AlFe (space group Pm-3m), (110) surface, 10.1 Å film by DFT (PBEsol) => magnetization M 0.62 Bohr magnetons per atom
Cu2Sb, (100) film, about 8 Å thick by DFT (PBE) => lattice constant a 4.035 angstrom, cell parameter along the b axis 6.149 angstrom, mean nearest-neighbour distance 2.558 angstrom, vertical height h between the lowest and highest atoms 6.226 angstrom
(100)-oriented monoclinic Au9HgSn2 surface (space group No. 5), 4.4 Å film by DFT (PBE) => work function 4.66 eV
zinc-blende GaN (space group F-43m), (110) surface, 6.4 Å film by DFT (PBEsol) => ionization potential 5.86 eV [expt.: GaN (P63mc): ionisation energy 7.5 eV (p-type; sum of electron affinity and band gap)]
ZnO (space group F-43m) by hybrid DFT (HSE06) => computed E_gap 2.30 eV [expt.: band gap 3.27 eV (zinc blende)]
cubic Si7Ge (space group No. 215) by PET-OMat-S (machine-learned potential) => Γ-point frequency of the computational cell's topmost phonon branch 494.1 1/cm, mixing energy relative to Ge and Si in the Fd-3m structure 7.973 meV atom⁻¹
tetragonal NaGaSe2 (space group No. 140), neutral Se vacancy (VSe), 32-atom cell by DFT (r2SCAN) => average outward movement of the atoms coordinating the defect site -0.249 angstrom, maximum host-atom displacement 0.310 angstrom
antifluorite Mg2Si, neutral Si on the Mg site (SiMg), 24-atom cell by hybrid DFT (HSE06) (remark: doubtful: the moment doesn't fit the electron count, so bands are partly filled on this k-mesh) => computed ε(lowest unoccupied) − ε(highest occupied) 0.000 eV, net magnetic moment of the simulation cell (spin only) 0.750 μB, maximum local spin moment 0.040 μB
(110)-oriented tetragonal TiHfCN surface (space group No. 123), 4.4 Å film by WC (remark: doubtful: it includes the strain energy of another functional's geometry) => surface energy σ 1.86 J/m²
CaZnC2O6 (space group R-3), Ga substituting for C, 1 in 8 by PBE+D4 => computed largest gap near EF 3.686 eV, computed ε(lowest unoccupied) − ε(highest occupied) 0.000 eV
(101)-oriented tetragonal PdPb2 surface (space group No. 140), 9.1 Å film by DFT (r2SCAN) => mean density of states in a window of roughly ±0.2 eV centred on EF 0.554 states/eV per atom
(100)-oriented orthorhombic Si2CN4 surface (space group No. 41), 5.5 Å film by optB88-vdW => electron affinity 3.03 eV